DFT (r2SCAN) predicts that the (11-20) surface of HfWN2 (P-6m2) (7.3 Å film) has a density of states within about 0.2 eV of the Fermi energy of 0.540 states/eV per atom.
DFT (PBE) predicts that the orthorhombic HfGe2 (001) surface (Cmcm) (9.4 Å film) has a density of states within about 0.2 eV of the Fermi energy of 0.345 states/eV per atom.
DFT (r2SCAN) predicts that a (010) surface slab of ScInN2 (about 8 Å thick ({110} on the underlying cubic axes), with Ga for the outermost Sc) has a density of states within about 0.2 eV of the Fermi energy of 0.195 states/eV per atom.
DFT (r2SCAN) predicts that the orthorhombic Ni2GeSi (010) surface (Pmc21) (16.9 Å film) has a density of states within about 0.2 eV of the Fermi energy of 0.401 states/eV per atom.
DFT (PBE) predicts that the MnP-type MoAs (110) surface (Pnma) (8.9 Å film) has a density of states within about 0.2 eV of the Fermi energy of 0.682 states/eV per atom.
DFT (r2SCAN) predicts that the tetragonal Mo2Cr (110) surface (I4/mmm) (6.5 Å film) (remark: doubtful) has a density of states within about 0.2 eV of the Fermi energy of 1.002 states/eV per atom.
DFT (PBE) predicts that tetragonal RuIr (P4/mmm) has a density of states within about 0.2 eV of the Fermi energy of 0.938 states/eV per atom and a mean Fermi speed of 6.667 10⁵ m/s.
DFT (PBE) gives the orthorhombic WMoSi4 (010) surface (Cmmm) (11.8 Å film) a density of states within about 0.2 eV of the Fermi energy of 0.420 states/eV per atom.
DFT (PBE) predicts that the rhombohedral NiAl3 (11-20) surface (R-3m) (8.6 Å film) has a density of states within about 0.2 eV of the Fermi energy of 0.457 states/eV per atom.
DFT-LDA gives trigonal In2GaSb3 (P3m1) (remark: doubtful) a density of states within about 0.2 eV of the Fermi energy of 0.031 states/eV per atom.
DFT-LDA gives rhombohedral ScSbSeTe2 (R3m) (remark: doubtful) a density of states within about 0.2 eV of the Fermi energy of 0.019 states/eV per atom.
DFT (PBEsol) gives the orthorhombic MnCoNi2B2 (110) surface (Fmm2) (7.2 Å film) a density of states within about 0.2 eV of the Fermi energy of 0.750 states/eV per atom, a spin polarization around the Fermi energy of -8.40 % and a maximum local spin moment of 3.325 μB.